DFT results

CaCN2 (space group R-3m)
functional: DFT-HSE06
formation energy from the elements: -0.90 eV atom⁻¹
observed: formation enthalpy = -84 kcal/mol (298 K)